crystal  method  remark  ΔE_rxn (electronic) [eV]  ΔG_rxn (200 °C, each gas at 1 bar) [eV]  ΔG_rxn (300 °C, each gas at 1 bar) [eV]  ΔG_rxn (400 °C, each gas at 1 bar) [eV]
the reaction MoCl4(g) + 4/3 NH3(g) → Mo(s) + 2/3 N2(g) + 4 HCl(g)  optB88-vdW//rev-vdW-DF2  this method missed its lab check, putting depositions too far uphill  1.83  0.12  -0.15  -0.43